Task: estimate the DFT-PBE result for Ga₅YN₆ (P3m1, #156).
Answer: frequency of the lowest Γ-point optical mode (negative values denote imaginary frequencies) 33.18 cm⁻¹, one-third of the trace of the high-frequency dielectric tensor 6.598 and n_avg (long-wavelength limit, mean over directions) 2.569

Q: What does DFT-r2SCAN give for Hg₂FI (I4mm, #107)?
A: The mean atomic volume is 30.6 Å³/atom.

Task: estimate the DFT (LDA) result for tungsten triselenide (WSe₃) (P4̄2₁m, #113) (remark: doubtful: the gap is so narrow that the bands may be crossed or inverted).
Answer: computed minimum direct energy gap 0.294 eV

Task: estimate the PBE+D3 result for Ag₃AsO₃ (R3c, #161).
Answer: E_form -0.51 eV/atom

Q: What does DFT-r2SCAN give for MoZrS₄ (Cmmm, #65) (at 3 gigapascals)?
A: The longest Mo–neighbour distance in the first coordination sphere is 2.421 Å and the volume change is -2.825 %.

Task: estimate the DFT-PBE result for BiIn₂GaSe₆ (R3, #146) (sheared by +3.6% between the [112̄0] and [0001] axes).
Answer: ⟨d_NN⟩ 2.685 Å, shortest Se–neighbor distance in the first coordination shell 2.617 Å and longest Se–neighbour distance in the first coordination sphere 3.052 Å

Q: What does MACE-MPA-0+D3(BJ) (machine-learned potential) give for Ga₃Al₂AsSb₄ (Cm, #8) (under biaxial strain of -3% in the (001) plane)?
A: The mean atomic volume is 26.7 Å³/atom.

Q: What does PBE+D3(BJ) give for TiMo₂NbS₈ (P3m1, #156) (under biaxial strain of +1% in the (0001) plane)?
A: The electronic DOS in a window of about ±0.4 eV centered on the Fermi energy is 0.312 states/eV per atom, the energy relative to the unstrained structure is 2.371 meV atom⁻¹ and the mean in-plane normal stress in the tension-positive convention is 2.434 GPa.